First-principles data

[r2SCAN-D4//ωB97X-D3(BJ)] gas-phase dissociation NHiPr → (CH3)2CNH + H, parent molecule: isopropylaminyl radical (remark: not checked against measurements): ΔE_diss(0 K) = 1.12 eV
[ωB97M-V//ωB97X-D3(BJ)] reaction IrCl(CO)3(g) → Ir(CO)3(g) + Cl(g) (remark: not checked against measurements): ΔE_diss(0 K) = 4.04 eV
[B2GP-PLYP-D3(BJ)//ωB97X-D3(BJ)] separation of gas-phase Cd(OH) into neutral Cd and OH fragments (remark: not checked against measurements): ΔE_diss(0 K) = 1.32 eV
[PBE0-D3(BJ)//ωB97X-D3(BJ)] Y–Cl bond in gas-phase YCl (remark: not checked against measurements; an atom's spin-orbit lowering may be too small): ΔE_diss(0 K) = 5.12 eV
[B2GP-PLYP-D3(BJ)//ωB97X-D3(BJ)] gas-phase dissociation ZnCl(OPh) → Zn(OPh) + Cl (remark: not checked against measurements): ΔE_diss(0 K) = 4.37 eV
[CCSD(T)//ωB97X-D3(BJ)] separation of gas-phase Ir(NO) into neutral Ir and NO fragments (remark: not checked against measurements; some of this molecule's thresholds have a large triples correction; includes a large, rough spin-orbit shift): ΔE_diss(0 K) = 2.91 eV
[B2GP-PLYP-D3(BJ)//ωB97X-D3(BJ)] the gas-phase dissociation MnI(CO) → Mn(CO) + I (remark: not checked against measurements; spin-contaminated; a ligand is only loosely held, with no true bond): ΔE_diss(0 K) = 2.49 eV
[B2GP-PLYP-D3(BJ)//ωB97X-D3(BJ)] reaction GeH2I2(g) → GeH2I(g) + I(g) (remark: not checked against measurements): ΔE_diss(0 K) = 2.73 eV
[ωB97M-V//ωB97X-D3(BJ)] reaction SbF2Cl(g) → SbFCl(g) + F(g) (remark: not checked against measurements): ΔE_diss(0 K) = 4.76 eV
[r2SCAN-D4//ωB97X-D3(BJ)] gas-phase dissociation ZrCp(NMe2)2 → ZrCp(NMe2) + NMe2 (remark: not checked against measurements): ΔE_diss(0 K) = 3.61 eV
[B2GP-PLYP-D3(BJ)//ωB97X-D3(BJ)] reaction SbCl2(SH)(g) → SbCl(SH)(g) + Cl(g) (remark: not checked against measurements): ΔE_diss(0 K) = 3.31 eV
[CCSD(T)//ωB97X-D3(BJ)] the gas-phase dissociation Sc(NH2)2 → Sc(NH2) + NH2 (remark: not checked against measurements; spin-contaminated): ΔE_diss(0 K) = 3.85 eV